Simulation summary

We ran r2SCAN+rVV10 on the Ba-Sn-Bi compound BaSn2Bi (Cm) and found that its electrons per atom (filled shells, Ba 5p) is 6.0, its band centre from the Fermi level (filled shells, Ba 5p) is -13.88 eV, its electrons per atom (filled shells, Sn 5s) is 1.7, its band centre from the Fermi level (filled shells, Sn 5s) is -6.83 eV, its electrons per atom (filled shells, Sn 5p) is 2.7 and its band centre from the Fermi level (filled shells, Sn 5p) is -2.59 eV. When Hg5TeSe4 (P3m1) is calculated with r2SCAN+rVV10, the electrons per atom (filled shells, Hg 5d) is 10, the band centre from the Fermi level (filled shells, Hg 5d) is -7.08 eV, the electrons per atom (filled shells, Te 5s) is 1.9, the band centre from the Fermi level (filled shells, Te 5s) is -11.41 eV, the electrons per atom (filled shells, Te 5p) is 4.9 and the band centre from the Fermi level (filled shells, Te 5p) is -2.56 eV. We ran DFT-r2SCAN on margarosanite (Ca2PbSi3O9) and found that its electrons per atom (filled shells, O 2p) is 5.2 and its band centre from the valence band top (filled shells, O 2p) is -2.31 eV. When Rb3MgGe2Br9 (P-3m1) is calculated with r2SCAN+rVV10, the electrons per atom (filled shells, Rb 4p) is 6.0, the band centre from the valence band top (filled shells, Rb 4p) is -10.35 eV, the electrons per atom (filled shells, Ge 4s) is 1.9, the band centre from the valence band top (filled shells, Ge 4s) is -6.33 eV, the electrons per atom (filled shells, Ge 4p) is 1.7 and the electrons per atom (filled shells, Br 4p) is 5.5. We ran DFT-r2SCAN on the Ti-Zn compound TiZn2 (Fd-3m) and found that its electrons per atom (filled shells, Ti 3d) is 3.2, its band centre from the Fermi level (filled shells, Ti 3d) is -1.32 eV, its electrons per atom (filled shells, Zn 3d) is 9.9 and its band centre from the Fermi level (filled shells, Zn 3d) is -7.57 eV. We ran DFT-r2SCAN on Y3InO (I4/mmm) and found that its electrons per atom (filled shells, O 2p) is 4.9 and its band centre from the Fermi level (filled shells, O 2p) is -6.24 eV. We ran DFT-r2SCAN on PaUSbN2 (I4mm) and found that its electrons per atom (filled shells, N 2p) is 3.6 and its band centre from the Fermi level (filled shells, N 2p) is -4.04 eV. When Cu2HgSnTeS3 (Cm) is calculated with DFT-r2SCAN, the electrons per atom (filled shells, Sn 5p) is 2.0, the electrons per atom (filled shells, Te 5s) is 1.8, the band centre from the Fermi level (filled shells, Te 5s) is -11.76 eV, the electrons per atom (filled shells, Te 5p) is 4.6, the band centre from the Fermi level (filled shells, Te 5p) is -3.15 eV and the electrons per atom (filled shells, S 3p) is 4.8. We ran DFT-r2SCAN on TiNi15Sb4 (titanium nickel antimonide) (P4/mmm) and found that its electrons per atom (filled shells, Sb 5p) is 3.6 and its band centre from the Fermi level (filled shells, Sb 5p) is -5.51 eV. We ran r2SCAN+rVV10 on CaLa2Te4 (calcium lanthanum telluride) (I-42d) and found that its electrons per atom (filled shells, La 5d) is 1.9, its electrons per atom (filled shells, La 4f) is 0.2, its band centre from the valence band top (filled shells, La 4f) is -1.19 eV, its electrons per atom (filled shells, Te 5s) is 1.7, its band centre from the valence band top (filled shells, Te 5s) is -10.35 eV and its electrons per atom (filled shells, Te 5p) is 4.7. When the Mn-Fe-Pd compound Mn3FePd12 (P4/mmm) is calculated with DFT-r2SCAN, the electrons per atom (filled shells, Mn 3d) is 5.4, the band centre from the Fermi level (filled shells, Mn 3d) is -2.86 eV, the electrons per atom (filled shells, Fe 3d) is 6.3, the band centre from the Fermi level (filled shells, Fe 3d) is -3.94 eV, the electrons per atom (filled shells, Pd 4d) is 9.3 and the band centre from the Fermi level (filled shells, Pd 4d) is -2.75 eV. We ran r2SCAN+rVV10 on TlPuGeS3 (P21/m) and found that its electrons per atom (filled shells, Tl 6s) is 1.9, its band centre from the valence band top (filled shells, Tl 6s) is -5.21 eV, its electrons per atom (filled shells, Tl 6p) is 0.9, its electrons per atom (filled shells, Pu 6d) is 2.0, its electrons per atom (filled shells, Pu 5f) is 5.3 and its band centre from the valence band top (filled shells, Pu 5f) is -0.68 eV. We ran DFT-r2SCAN on LaNi3As2 (C2/m) and found that its electrons per atom (filled shells, La 5d) is 2.3, its band centre from the Fermi level (filled shells, La 5d) is -2.85 eV, its electrons per atom (filled shells, La 4f) is 0.2, its band centre from the Fermi level (filled shells, La 4f) is -1.93 eV, its electrons per atom (filled shells, Ni 3d) is 8.9 and its band centre from the Fermi level (filled shells, Ni 3d) is -1.92 eV. When the La-Ni-Zn compound La11Ni4Zn9 (Cmmm) is calculated with DFT-r2SCAN, the electrons per atom (filled shells, Zn 3d) is 9.9 and the band centre from the Fermi level (filled shells, Zn 3d) is -7.13 eV. When C6H8CuN6O8 (P2_1/c) is calculated with r2SCAN+rVV10, the electrons per atom (filled shells, Cu 3d) is 9.2, the band centre from the valence band top (filled shells, Cu 3d) is -1.90 eV, the electrons per atom (filled shells, C 2p) is 2.1, the band centre from the valence band top (filled shells, C 2p) is -5.91 eV, the electrons per atom (filled shells, O 2p) is 4.6 and the band centre from the valence band top (filled shells, O 2p) is -3.79 eV. We ran r2SCAN+U+rVV10 on Fe2RuBr8 (iron ruthenium bromide) (C2/m) and found that its electrons per atom (filled shells, Fe 3d) is 6.0, its band centre from the valence band top (filled shells, Fe 3d) is -6.29 eV, its electrons per atom (filled shells, Ru 4d) is 7.0, its band centre from the valence band top (filled shells, Ru 4d) is -1.90 eV, its electrons per atom (filled shells, Br 4p) is 5.4 and its band centre from the valence band top (filled shells, Br 4p) is -3.13 eV. We ran DFT-r2SCAN on Y2TiPt2In3 (Amm2) and found that its electrons per atom (filled shells, In 5s) is 1.1, its band centre from the Fermi level (filled shells, In 5s) is -5.85 eV, its electrons per atom (filled shells, In 5p) is 2.2 and its band centre from the Fermi level (filled shells, In 5p) is -2.75 eV. We ran r2SCAN+rVV10 on C17H10F4N2 (P-1) and found that its electrons per atom (filled shells, F 2p) is 5.0 and its band centre from the valence band top (filled shells, F 2p) is -7.21 eV. When Pt2AgSi4 (platinum silver silicide) (R-3m) is calculated with DFT-r2SCAN, the electrons per atom (filled shells, Pt 5d) is 8.9, the band centre from the Fermi level (filled shells, Pt 5d) is -5.33 eV, the electrons per atom (filled shells, Ag 4d) is 9.7, the band centre from the Fermi level (filled shells, Ag 4d) is -5.07 eV, the electrons per atom (filled shells, Si 3p) is 2.7 and the band centre from the Fermi level (filled shells, Si 3p) is -4.40 eV. We ran r2SCAN+rVV10 on KNa2Tl3I6 (potassium sodium thallium iodide) (C2/m) and found that its electrons per atom (filled shells, K 3p) is 6.0, its band centre from the valence band top (filled shells, K 3p) is -13.07 eV, its electrons per atom (filled shells, Tl 6s) is 2.0, its band centre from the valence band top (filled shells, Tl 6s) is -4.06 eV, its electrons per atom (filled shells, Tl 6p) is 0.9 and its electrons per atom (filled shells, I 5p) is 5.5. When BaLaPd4Sn2 (P-6m2) is calculated with DFT-r2SCAN, the electrons per atom (filled shells, Pd 4d) is 9.4, the band centre from the Fermi level (filled shells, Pd 4d) is -3.09 eV, the electrons per atom (filled shells, Sn 5s) is 1.4, the band centre from the Fermi level (filled shells, Sn 5s) is -7.82 eV, the electrons per atom (filled shells, Sn 5p) is 3.0 and the band centre from the Fermi level (filled shells, Sn 5p) is -2.71 eV. When CsY10C4I18 (P-1) is calculated with r2SCAN+rVV10, the electrons per atom (filled shells, Cs 5p) is 6.0, the band centre from the valence band top (filled shells, Cs 5p) is -9.75 eV, the electrons per atom (filled shells, Y 4d) is 2.0, the electrons per atom (filled shells, C 2p) is 3.2, the electrons per atom (filled shells, I 5p) is 5.3 and the band centre from the valence band top (filled shells, I 5p) is -3.67 eV. We ran DFT-r2SCAN on Hf2Ru5GaSi2 (hafnium ruthenium gallium silicide) (P4/mbm) and found that its electrons per atom (filled shells, Hf 5d) is 2.8, its band centre from the Fermi level (filled shells, Hf 5d) is -2.75 eV, its electrons per atom (filled shells, Ru 4d) is 7.5, its band centre from the Fermi level (filled shells, Ru 4d) is -2.66 eV, its electrons per atom (filled shells, Ga 4s) is 1.1 and its band centre from the Fermi level (filled shells, Ga 4s) is -7.14 eV. We ran DFT-r2SCAN on Sc5Sn3Si (P63/mcm) and found that its electrons per atom (filled shells, Si 3p) is 3.0 and its band centre from the Fermi level (filled shells, Si 3p) is -2.43 eV. We ran DFT-r2SCAN on Pd6InSb (palladium indium antimonide) (P4/mmm) and found that its electrons per atom (filled shells, Sb 5s) is 1.6, its band centre from the Fermi level (filled shells, Sb 5s) is -9.75 eV, its electrons per atom (filled shells, Sb 5p) is 3.0 and its band centre from the Fermi level (filled shells, Sb 5p) is -4.88 eV. When the La-Mg-Zn compound LaMg3Zn2 (C2/m) is calculated with DFT-r2SCAN, the electrons per atom (filled shells, La 5d) is 2.9, the band centre from the Fermi level (filled shells, La 5d) is -1.26 eV, the electrons per atom (filled shells, La 4f) is 0.1, the band centre from the Fermi level (filled shells, La 4f) is -1.00 eV, the electrons per atom (filled shells, Zn 3d) is 10 and the band centre from the Fermi level (filled shells, Zn 3d) is -7.20 eV. We ran DFT-r2SCAN on Sc2ZrAl6 (P6/mmm) and found that its electrons per atom (filled shells, Sc 3d) is 2.0, its band centre from the Fermi level (filled shells, Sc 3d) is -1.87 eV, its electrons per atom (filled shells, Zr 4d) is 3.3, its band centre from the Fermi level (filled shells, Zr 4d) is -2.25 eV, its electrons per atom (filled shells, Al 3p) is 2.3 and its band centre from the Fermi level (filled shells, Al 3p) is -3.40 eV. We ran r2SCAN+rVV10 on the Ca-Ru compound Ca3Ru (Cmcm) and found that its electrons per atom (filled shells, Ru 4d) is 8.4 and its band centre from the Fermi level (filled shells, Ru 4d) is -1.09 eV. When Na3ScRh2O6 (sodium scandium rhodium oxide) (C2/m) is calculated with DFT-r2SCAN, the electrons per atom (filled shells, Sc 3d) is 1.2, the band centre from the valence band top (filled shells, Sc 3d) is -4.22 eV, the electrons per atom (filled shells, Rh 4d) is 7.4, the band centre from the valence band top (filled shells, Rh 4d) is -2.31 eV, the electrons per atom (filled shells, O 2p) is 5.0 and the band centre from the valence band top (filled shells, O 2p) is -3.93 eV. We ran r2SCAN+U+rVV10 on C4H6NiO6 (P2_1/c) and found that its electrons per atom (filled shells, Ni 3d) is 8.2, its band centre from the valence band top (filled shells, Ni 3d) is -2.16 eV, its electrons per atom (filled shells, H 1s) is 0.5, its band centre from the valence band top (filled shells, H 1s) is -5.37 eV, its electrons per atom (filled shells, C 2p) is 2.2 and its band centre from the valence band top (filled shells, C 2p) is -5.63 eV. When BaRh5As3 (barium rhodium arsenide) (Cmcm) is calculated with DFT-r2SCAN, the electrons per atom (filled shells, Ba 5p) is 6.0, the band centre from the Fermi level (filled shells, Ba 5p) is -13.37 eV, the electrons per atom (filled shells, Rh 4d) is 8.3, the band centre from the Fermi level (filled shells, Rh 4d) is -2.59 eV, the electrons per atom (filled shells, As 4s) is 1.6 and the band centre from the Fermi level (filled shells, As 4s) is -12.04 eV. When the Ca-In-Ga compound Ca6In5Ga (Cmmm) is calculated with DFT-r2SCAN, the electrons per atom (filled shells, Ga 4p) is 2.7 and the band centre from the Fermi level (filled shells, Ga 4p) is -1.45 eV.